PBEsol gives CuPS₃ (space group P1) a theoretical density of 3.097 g/cm3 and an average nearest-neighbor distance of 2.088 Å.
HSE06 predicts that Li₃BiO₄ (space group I-43m) (fixed Li₃NbO₄ cell) has an average nearest-neighbor distance of 1.925 Å and an average distance from the Bi site to its 3 nearest neighbors of 1.974 Å.
PBEsol predicts that Au₂SnS₂Se (space group Cmc2₁) has a bulk elastic modulus of 15 GPa.
r2SCAN gives RuCoIr₆ (space group P4/mmm) (under an applied pressure of 5 GPa) a volume of 13.6 Å3/atom.
SevenNet-0 (machine-learned potential) predicts that ScMnPt2 (space group P4/mmm) has a Hill-averaged shear modulus G_H of 25.25 GPa, a polycrystalline Young's modulus (Hill) of 71.85 GPa, an elastic modulus C11 of 186.4 GPa, an elastic modulus C12 of 111.9 GPa, an elastic modulus C13 of 157.1 GPa and an elastic modulus C33 of 238.4 GPa.
r2SCAN gives YbCo₂Ga₂ (space group I4/mmm) (biaxially strained by -3% in the (001) plane) (remark: doubtful: the average over energy may be far from the value at the Fermi level itself, and can even change the other way) a mean density of states in a window of roughly ±0.2 eV centred on E_F of 1.868 states/eV per atom.
HSE06 gives zinc orthosilicate-V (space group Imma) a theoretical VBM–CBM gap of 4.15 eV. Experimentally, Zn2SiO4 (willemite, R-3) has a band gap of 5.4 eV.
r2SCAN gives TiZr₂C₂ (space group Immm) (biaxially strained by +2% in the (001) plane) a volume of 14.9 Å3/atom.